Calculated properties

Formula, Case, Method, Remark, Overall reaction energy per removed atom [eV]
ScF3(100) at its fivefold site, "reaction Sc* + 3 F* + Al(CH3)3(g) → Sc vacancy + ScF2(CH3)(g) + AlF(CH3)2(g) at a top Sc atom (originally bonded to 5 F), 1.62 nm² cell", RPBE//r2SCAN+rVV10, r2SCAN+rVV10 missed its lab check on which materials etch; the vacancy's form may be peculiar to r2SCAN+rVV10, 5.15
amorphous-phase GaF3, "reaction Ga* + 3 F* + 2 Al(CH3)3(g) → Ga vacancy + GaF(CH3)2(g) + 2 AlF(CH3)2(g) at a top Ga atom (originally bonded to 5 F), 1.39 nm² slab cell", ωB97M-V//r2SCAN+rVV10, r2SCAN+rVV10 missed its lab check on which materials etch; one site of one small amorphous model, 0.23
F-terminated α-Al2O3(0001) (15.3 F/nm²), "reaction Al* + 3 F* + Hacnac(g) → Al vacancy + AlF2(acnac)(g) + HF(g) (acnac = 4-iminopent-2-en-2-olate) at a top Al atom (originally bonded to 3 O and 3 F), 1.37 nm² slab cell", rev-vdW-DF2//r2SCAN+rVV10, r2SCAN+rVV10 missed its lab check on which materials etch, 3.06
ZnF2(110), "reaction Zn* + 2 F* + 2 NH3(g) → Zn vacancy + ZnF2(NH3)2(g) at a top Zn atom (originally bonded to 5 F), 1.65 nm² cell", rev-vdW-DF2//r2SCAN+rVV10, not checked against measurements, 1.54